At the BEEF-vdW on rev-vdW-DF2 geometries level, an ordered monolayer of the thiol C12H26S (R-SH → RS* + ½ H2, R = dodecyl) on bare Ru(0001) (3.97 molecules per nm², 1 per cell) (remark: this kind of calculation missed its lab check; such changes were mostly too negative) shows a work function shift relative to the uncoated surface of -1.35 eV.
According to transition-state theory on optB88-vdW//r²SCAN+rVV10, the reaction WF6 → WF5* + F* on clean Co(0001) (10 Pa gas pressure, 0.84 nm² cell) (remark: r2SCAN+rVV10 missed its lab check on sticking probabilities; a higher saddle may lie on the way; the product can fall back, so it assumes a further step that takes 1 s) has a log10 of the site-normalized net reaction rate in s⁻¹ at 150 °C, with competing channels neglected of -6.2, a log10 of the site-normalized net reaction rate in s⁻¹ at 250 °C, with competing channels neglected of -7.5, a log10 of the site-normalized net reaction rate in s⁻¹ at 350 °C, with competing channels neglected of -8.3 and a log10 of the site-normalized net reaction rate in s⁻¹ at 450 °C, with competing channels neglected of -8.9.